compound, symmetry, theory, remark, highest zone-center phonon [cm-1]
LiBiSn2O6, P4/mmm, MACE-MPA-0 (machine-learned potential), without LO-TO splitting, 749